DFT results

compound  case  functional  remark  result
α-Al2O3(0001), clean to start with, with oxygen replaced by 2 fluorine atoms at 7.3 per nm²  recoil ejection of AlF from the surface, AlF given 8.51 eV along the outward surface normal as one unit, bound by 1 Al-O and 2 Al-F bonds, Al 0.88 Å beneath the top atom, 1.37 nm² cell, T = 0 K, one MD run, leaving fragment counted as the kicked atoms and any ligands that stayed on them, without those that detached  r²SCAN molecular dynamics  -  kinetic energy of the departing fragment along the normal (at 155.91 fs) 0.16 eV; kinetic energy of the departing fragment along the normal (at 251.57 fs) 0.06 eV
Si(111), with one H on each top Si atom, then modified (added HF: 3.5 per nm²)  recoil ejection of F from the surface, kick along the outward normal to the F atom, which has 1 F-Si bond to the surface and lies 0.28 Å below the highest atom, 1.15 nm² cell at 0 K, one trajectory after a recoil of 4.66 eV, the departing fragment being the kicked atoms with any ligands that hung on them, less any that have broken away  r²SCAN molecular dynamics  may be off, as the trajectory didn't conserve energy well  kinetic energy of the departing fragment along the normal (at 8.06 fs) 3.73 eV; kinetic energy of the departing fragment along the normal (at 17.01 fs) 1.99 eV; kinetic energy of the departing fragment along the normal (at 36.51 fs) 0.11 eV; kinetic energy of the departing fragment along the normal (at 56.01 fs) 0.80 eV; kinetic energy of the departing fragment along the normal (at 146.01 fs) 0.06 eV; kinetic energy of the departing fragment along the normal (at 285.51 fs) 0.50 eV
hydroxylated monoclinic HfO2(-111), with 2.3 terminal OH and 2.3 bridging OH per nm², then modified (OH replaced by F: 3.1 per nm²)  recoil ejection of HfF from the surface, kick along the outward normal to the group HfF as a whole, which has 5 Hf-O and 1 Hf-F bonds to the surface and whose Hf lies 1.85 Å below the highest atom, 1.31 nm² cell at 0 K, one trajectory after a recoil of 22.6 eV, the departing fragment being the kicked atoms with any ligands that hung on them, less any that have broken away  r²SCAN molecular dynamics  may be off, as the trajectory didn't conserve energy well  kinetic energy of the departing fragment along the normal (at 113.8 fs) 2.13 eV; kinetic energy of the departing fragment along the normal (at 148.3 fs) 2.55 eV; kinetic energy of the departing fragment along the normal (at 179.8 fs) 2.43 eV; kinetic energy of the departing fragment along the normal (at 214.3 fs) 1.75 eV; kinetic energy of the departing fragment along the normal (at 256.3 fs) 1.53 eV
fluorinated m-ZrO2(-111) slab with F coverage of 18.0 nm⁻²  recoil ejection of ZrF from the surface, ZrF given 15.45 eV along the outward surface normal as one unit, bound by 3 Zr-O and 4 Zr-F bonds, Zr 1.80 Å beneath the top atom, 1.33 nm² cell, T = 0 K, one MD run, leaving fragment counted as the kicked atoms and any ligands that stayed on them, without those that detached  r²SCAN molecular dynamics  -  kinetic energy of the departing fragment along the normal (at 98.34 fs) 3.24 eV; kinetic energy of the departing fragment along the normal (at 119.46 fs) 3.12 eV; kinetic energy of the departing fragment along the normal (at 143.12 fs) 2.46 eV; kinetic energy of the departing fragment along the normal (at 166.72 fs) 2.12 eV; kinetic energy of the departing fragment along the normal (at 194.8 fs) 1.99 eV
monolayer MoS2 with an areal density of 2.9 nm⁻² of Cl substituted on the S sublattice  recoil ejection of Mo from the surface, kick along the outward normal to the Mo atom, which has 4 Mo-S and 2 Mo-Cl bonds to the surface and lies 1.90 Å below the highest atom, 1.40 nm² cell at 0 K, one trajectory after a recoil of 12.14 eV, the departing fragment being the kicked atoms with any ligands that hung on them, less any that have broken away  r²SCAN molecular dynamics  -  kinetic energy of the departing fragment along the normal (at 140.9 fs) 1.57 eV; kinetic energy of the departing fragment along the normal (at 174.57 fs) 1.08 eV; kinetic energy of the departing fragment along the normal (at 211.35 fs) 0.41 eV; kinetic energy of the departing fragment along the normal (at 307.38 fs) 0.47 eV; kinetic energy of the departing fragment along the normal (at 369.62 fs) 0.67 eV; kinetic energy of the departing fragment along the normal (at 407.02 fs) 1.52 eV